Calculated properties

r2SCAN+rVV10 gives a freestanding (011)-oriented monoclinic Hf0.5Zr0.5O2 (P21/c) thin film with a thickness of 16 cation layers (plane-by-plane Hf/Zr ordering, uncovered surfaces) (remark: this method missed its lab check) a cation interlayer relaxation Δd_1,2 vs. bulk (counted from the higher-E_vac surface) of -18.0 %, a cation interlayer relaxation Δd_2,3 vs. bulk (counted from the higher-E_vac surface) of 6.4 %, a cation interlayer relaxation Δd_3,4 vs. bulk (counted from the higher-E_vac surface) of -2.7 %, a cation interlayer relaxation Δd_4,5 vs. bulk (counted from the higher-E_vac surface) of 0.8 %, a cation interlayer relaxation Δd_5,6 vs. bulk (counted from the higher-E_vac surface) of -0.5 % and a cation interlayer relaxation Δd_6,7 vs. bulk (counted from the higher-E_vac surface) of 0.2 %.
ωB97M-V//ωB97X-D3(BJ) gives the gas-phase dissociation Zr(CF3)(OMe)3 → Zr(CF3)(OMe)2 + OCH3 (remark: not checked against measurements) an energy required to break the bond at T = 0 K of 4.87 eV.